B2GP-PLYP-D3(BJ)//ωB97X-D3(BJ) gives gaseous VCl3(NHtBu) (name: (tert-butylamido)trichlorovanadium) (remark: not checked against measurements; spin-contaminated; an electronic state is unsure) a VDE of the anion of 4.09 eV. DFT-r2SCAN gives an O atom (bonded to 2 In and 1 Ga; 3.87 Å from the defect) at an O vacancy (charge +2; the missing O was bonded to 4 In; nearest metals In at 2.3 Å, In at 2.3 Å, In at 2.5 Å, In at 2.7 Å and Ga at 3.8 Å) in amorphous In-Ga mixed oxide with a molar In-to-Ga ratio of 2:1 (remark: such values missed their lab check; a learned potential made the glass) a C_Q (e²qQ/h) of ¹⁷O of 5.14 MHz and an asymmetry parameter η of the electric field gradient tensor of 0.37. binary-encounter-Bethe (BEB) theory on G0W0 levels//ωB97X-D3(BJ) gives gaseous Y(MeCp)3 (name: tris(methylcyclopentadienyl)yttrium) (remark: not checked against measurements) a total electron-impact ionization cross section at 50 eV of 49.1 Å², a total electron-impact ionization cross section at 70 eV of 51.1 Å², a total electron-impact ionization cross section at 100 eV of 49.1 Å², a total electron-impact ionization cross section at 200 eV of 38.3 Å², a total electron-impact ionization cross section at 500 eV of 22.2 Å² and a total electron-impact ionization cross section at 1000 eV of 13.4 Å². rev-vdW-DF2 with HSE06 band edges gives interstitial Li in BiSbTe3 (space group P2/m) (ordered alloy, chemical potentials referenced to the elemental phases) (remark: an unsure finite-size correction; a lower state may be missing; not checked against measurements) a formation energy with the Fermi level at midgap of -1.15 eV and a lowest-formation-energy charge state at midgap of 1 e. optB86b-vdW on r²SCAN geometries gives Ge diffusion via vacancies in AlMo3 (space group Pm-3n) (Ge on an Mo site next to an Mo vacancy, the lowest-energy complex having Ge shifted to Al's site, μ limits set by elemental references or spontaneous vacancies, other phases excluded) (remark: the same calculation in r2SCAN missed its lab check; an upper bound; diffusion in real samples may be far faster) a diffusion activation energy at the equilibrium vacancy concentration under Mo-rich conditions of 4.84 eV and a diffusion activation energy at the equilibrium vacancy concentration under Al-rich conditions of 4.54 eV. rev-vdW-DF2 gives PH* dissociation to H* and P* on the Cu(111) surface (remark: not checked against measurements) an energy of reaction with all species adsorbed separately of -0.08 eV. harmonic transition-state theory on optB88-vdW//rev-vdW-DF2 gives CH3CH2I* decomposition to CH3CHI* and H* on the (111) face of rhodium carrying 1.9 acetylacetonate groups per square nanometer (1.57 nm² cell, acac: acetylacetonate) (remark: the same calculation in rev-vdW-DF2 missed its lab check on clean surfaces' barriers) a log10 of the forward rate constant in s⁻¹ at 200 °C of 3.2, a log10 of the forward rate constant in s⁻¹ at 300 °C of 4.7, a log10 of the forward rate constant in s⁻¹ at 400 °C of 5.8 and a log10 of the reverse rate coefficient in s⁻¹ per surface site at 300 °C, for unit coverages of the reacting species of 5.7. harmonic transition-state theory on r²SCAN+rVV10//rev-vdW-DF2 gives the decomposition of Co(CO)3(NO)* to Co(CO)2(NO)* + CO* on Cl-covered Co/Si-terminated CoSi(100) at 6.8 Cl/nm² (A = 1.17 nm²) (remark: the same calculation in rev-vdW-DF2 missed its lab check on clean surfaces' barriers; the surface itself rearranges; the layer rearranges into a higher form than its reference, and a lower one may exist; the slab's lower magnetic state isn't used; may be too fast, as any rise to the separated fragments isn't counted) a log10 of the reactive sticking coefficient at 300 °C, neglecting site blocking by the layer of -0.3.